First-principles data

Mo(110) with half a monolayer of O adsorbed at three-fold hollows in a (2×1) pattern, surface Mo atom (bonded to O and 10 Mo, and to Cl of the adsorbate; 1.1 Å below the adsorbate-free surface's top heavy atom; one of 2 alike) beside intact adsorbed AlCl3, 0.89 nm⁻² coverage / r2SCAN on r2SCAN+rVV10 geometries (remark: at best metastable, as a reacted form is lower) / ground-state QTAIM charge of Mo: 0.31 e / Bader charge of Mo with the core hole (hole charge included): -0.12 e / spread of initial-state Mo 3d5/2 binding-energy shifts over like sites (maximum minus minimum): 0.16 eV